DFT results

PtTaSe3Te (space group Cm, monoclinic), freestanding sheet, 3 layers by rVV10 -> cleavage energy 0.48 J/m²
SnPd2 (space group Pnma, orthorhombic), gallium substitutional on tin (Ga_Sn), 1 in 8 by r²SCAN+D3(BJ)+SOC -> mean density of states in a window of roughly ±0.4 eV centred on EF 0.316 states/eV per atom
WCo5Al4 (space group P4/mmm), (110) surface, 5.9 Å film by PBEsol -> mean density of states in a window of roughly ±0.2 eV centred on EF 0.874 states/eV per atom
Mo3S3I (space group R-3), Br substituting for I, 1 in 4 by r2SCAN -> a-axis lattice constant 9.717 Å, unit-cell edge length c 10.49 Å, doped-site bond distance d_avg, averaged over the 3 nearest neighbours 2.644 Å, ΔV_atom/V_atom -0.911 %